Calculated properties

Ga2PSb [P3m1] by r²SCAN+rVV10 => ΔEf -0.26 eV per atom
Ir2Rh3Pt2 [C2/m] by PET-OMAD-S (machine-learned potential) => ΔEf -0.01 eV per atom